DFT results

K2 Ni1 P2 in Cmcm, #63 (gap: HSE06, wavelength: 589, thickness: 500) was studied in r2SCAN+rVV10, where its calculated Kane energy parameter of the lowest vertical band-to-band transition equals 0.00 eV.

Ba2 Cl1 N1 in R-3m, #166 was studied in DFT-r2SCAN, where its formation energy per atom equals -1.59 eV/atom.

Within DFT-r2SCAN, Fe4AlB4 in Immm is found to have a shear elastic modulus of 162.9 GPa and a Young's modulus of 396 GPa.

Within r2SCAN+rVV10, from the optical spectrum, Hg1 N5 Si2 Ti2 in P3m1, #156 is found to have a conduction-electron plasma energy of 4.13 eV.

Within r2SCAN+rVV10, from the Fermi surface, Lu4PbC2Sb in P-6m2 is found to have a mean plasma energy ħω_p of 4.55 eV.

Within DFT-HSE06, ZnC2H5Cl in Pmn21, #31 is found to have a calculated minimum vertical gap between the valence and conduction bands of 4.99 eV.

Within DFT-r2SCAN, Br2 Li2 O1 Sr1 in Cmc21, #36 is found to have a crystal density of 3.34 g/cm^3, a ΔE vs. competing phases of 99 meV per atom and an atomization energy per atom of 3.86 eV/atom.

I4 In1 La1 in C2/m, #12 was studied in AMSET (r2SCAN's bands fitted to HSE06's, with spin-orbit coupling), where its Seebeck coefficient calculated with AMSET at 300 K and a hole concentration of 10¹⁹ cm⁻³ equals 275 uV/K, its polar optical phonon scattering rate of holes in the pure crystal at 300 K equals 313.9 per ps and its relative contribution of polar optical phonons to hole scattering in the pure crystal at 300 K equals 90 %.